DFT results

crystal & case & theory & remark & result \\
\hline
entrance complex for the TiCl$_3$ + GeH$_3$Cl abstraction channel of the gas-phase TiCl$_4$ + GeH$_3$ reaction & in the doublet electronic state & ωB97X-D3(BJ) & - & entropy minus the summed entropies of the isolated reactants, all at 1 bar and 298 K -97.0 J/(mol K); total Hirshfeld charge of the reactant 1 fragment 0.01 e; net spin population (α − β) on the first reactant moiety 0.02 \\
complex of Ti(CH$_3$CH(CH$_3$)O)3Cl with CH$_3$CH(CH$_3$)OH formed in the gas-phase protolysis of Ti(CH$_3$CH(CH$_3$)O)4 by HCl & S = 0 & ωB97X-D3(BJ) & - & entropy minus the summed entropies of the isolated reactants, all at 1 bar and 298 K -149.5 J/(mol K); total Hirshfeld charge of the reactant 1 fragment 0.10 e \\
entrance complex for the Ga(C$_2$H$_4$)(C$_2$H$_5$)$_2$ + CH$_4$ abstraction channel of the gas-phase Ga(C$_2$H$_5$)$_3$ + CH$_3$ reaction & in the doublet electronic state & ωB97X-D3(BJ) & - & entropy minus the summed entropies of the isolated reactants, all at 1 bar and 298 K -128.8 J/(mol K); bond length d_Ga–C of the additional bond between the two reacting species 2.55 Å; Ga-C Mayer bond order (extra bond between the reactants) 0.30; total Hirshfeld charge of the reactant 1 fragment -0.13 e; net spin population (α − β) on the first reactant moiety 0.17 \\
precursor complex in the gas-phase ligand metathesis of CuCl with GeH$_4$ giving CuH and GeH$_3$Cl & S = 0 & ωB97X-D3(BJ) & - & entropy minus the summed entropies of the isolated reactants, all at 1 bar and 298 K -106.3 J/(mol K); bond length d_Cu–Ge of the additional bond between the two reacting species 2.50 Å; Cu-Ge Mayer bond order (extra bond between the reactants) 0.42; total Hirshfeld charge of the reactant 1 fragment -0.13 e \\
ligand-exchange intermediate for BBr$_3$(g) + TiCl$_4$(g) → BBr$_2$Cl(g) + TiBrCl$_3$(g) & singlet spin state, old bonds retained alongside the new & ωB97X-D3(BJ) & - & entropy minus the summed entropies of the isolated reactants, all at 1 bar and 298 K -169.7 J/(mol K); bond length d_Br–Ti of the additional bond between the two reacting species 2.71 Å; Br-Ti Mayer bond order (extra bond between the reactants) 0.50; total Hirshfeld charge of the reactant 1 fragment 0.01 e \\
intermediate species in the vapor-phase oxidative addition Ru(CH$_2$CHCH$_2$)$_2$ + N$_2$H$_4$ → Ru(CH$_2$CHCH$_2$)$_2$(NH$_2$)$_2$ & singlet spin state, old bonds retained alongside the new & ωB97X-D3(BJ) & - & entropy minus the summed entropies of the isolated reactants, all at 1 bar and 298 K -179.7 J/(mol K); total Hirshfeld charge of the reactant 1 fragment -0.35 e \\
reactant complex of the gas-phase abstraction Ir(cod)Cp + CH3 → Ir(cyclo[CH2CH2CHCHCH2CHCHCH])Cp + CH4 & doublet; cod: 1,5-cyclooctadiene & ωB97X-D3(BJ) & - & entropy minus the summed entropies of the isolated reactants, all at 1 bar and 298 K -98.1 J/(mol K); total Hirshfeld charge of the reactant 1 fragment 0.00 e; net spin population (α − β) on the first reactant moiety 0.02 \\
intermediate of the gas-phase ligand exchange MnCp2 + AlH3 → MnHCp + AlH2Cp & sextet, with both the old and the new bonds & ωB97X-D3(BJ) & a ground state's spin is unsure & entropy minus the summed entropies of the isolated reactants, all at 1 bar and 298 K -138.2 J/(mol K) \\
reactant complex of the gas-phase abstraction TaH3Cp2 + CH3 → TaH2Cp2 + CH4 & in the doublet electronic state & ωB97X-D3(BJ) & - & entropy minus the summed entropies of the isolated reactants, all at 1 bar and 298 K -98.5 J/(mol K); total Hirshfeld charge of the reactant 1 fragment -0.01 e; net spin population (α − β) on the first reactant moiety 0.03 \\
reactant adduct in the vapor-phase protolysis step Hf(NH$_2$)$_3$I + NH$_3$ → Hf(NH$_2$)$_4$ + HI & S = 0 & ωB97X-D3(BJ) & - & entropy minus the summed entropies of the isolated reactants, all at 1 bar and 298 K -131.7 J/(mol K); total Hirshfeld charge of the reactant 1 fragment -0.24 e \\
the reactant complex of the gas-phase ligand exchange Ni(tmeda)Cl2 + Al(C2H5)3 → Ni(tmeda)(C2H5)Cl + Al(C2H5)2Cl & triplet; tmeda: tetramethylethylenediamine & ωB97X-D3(BJ) & - & entropy minus the summed entropies of the isolated reactants, all at 1 bar and 298 K -212.0 J/(mol K); bond length d_Ni–Al of the additional bond between the two reacting species 2.58 Å; Ni-Al Mayer bond order (extra bond between the reactants) 0.18; bond length d_Ni–C of the additional bond between the two reacting species 2.57 Å; Ni-C Mayer bond order (extra bond between the reactants) 0.23; total Hirshfeld charge of the reactant 1 fragment 0.17 e \\
pre-reactive complex in the gas-phase insertion reaction of WOCl$_4$ with SiHCl to give WO(SiHCl$_2$)Cl$_3$ & S = 0 & ωB97X-D3(BJ) & - & entropy minus the summed entropies of the isolated reactants, all at 1 bar and 298 K -163.4 J/(mol K); bond length d_W–H of the additional bond between the two reacting species 2.05 Å; W-H Mayer bond order (extra bond between the reactants) 0.29; total Hirshfeld charge of the reactant 1 fragment 0.11 e \\